DFT results

Compound  Space group  Case  Method  Remark  Result
MgLaAgIn  F-43m  (110) surface, 10.3 Å film  r²SCAN+SOC  -  surface energy γ 0.86 J/m^2
LaPTe  -  (010) film, about 8 Å thick (on the ordered crystal's own axes)  HISS+SOC  -  computed E_gap 0.33 eV
Rh3Si  I4/mcm  -  DFT-PBEsol  -  frequency of the lowest Γ-point optical mode (negative values denote imaginary frequencies) 71.00 cm⁻¹
Ru2Si(100)  C2/m  9.7 Å thin film  MGGAC  -  density of states within about 0.2 eV of the Fermi energy 0.759 states/eV per atom
InMnVF6(11-20)  P312  11.0 Å thin film  DFT-HSE06  -  net magnetization 0.78 μB per atom
NiAu5  -  (100)-oriented film, ~13 Å slab cut parallel to {100} of the tetragonal parent structure, with Ag occupying the outermost Au sites  DFT-PBEsol  -  WF 4.51 eV
In4HgSe3  Pmn21  neutral Hg-on-In antisite defect (Hg(In)) (site 1 of 3), vs. pure elements, 32 atoms/cell  DFT-PBEsol  -  energy of formation 0.61 eV
Ca2MgNi2  Immm  -  DFT-HSE06  doubtful: it includes the strain energy of another functional's geometry  formation enthalpy -0.10 eV atom⁻¹